{"formula": "SnS2 (stannic sulfide)", "case": "2D form", "xc": "DFT (r2SCAN)", "EA [eV]": 5.2}
{"formula": "ordered W0.5Mo0.5S2", "case": "2D form, both in-plane lattice constants changed by -1%", "xc": "hybrid DFT (HSE06)", "EA [eV]": 3.9}
{"formula": "CdSiCl6", "case": "2D form", "xc": "DFT-PBE", "EA [eV]": 3.9}
{"formula": "SnGe5S3Se3", "case": "2D form", "xc": "DFT-PBE", "remark": "doubtful: the k-points may have missed a band edge, or a crossing of bands", "EA [eV]": 3.3}
{"formula": "PbSnO2", "case": "sheet, +2% biaxial strain in its plane", "xc": "WC", "remark": "doubtful", "EA [eV]": 3.2}
{"formula": "WO2 (tungsten(IV) oxide)", "case": "2D form", "xc": "DFT-PBE", "EA [eV]": 5.0}
{"formula": "HfPtS2Se2", "case": "sheet", "xc": "SCAN", "remark": "doubtful", "EA [eV]": 5.1}
{"formula": "ordered AlSe0.5S0.5", "case": "2D form, using the Ga2SeS cell parameters", "xc": "WC", "EA [eV]": 4.1}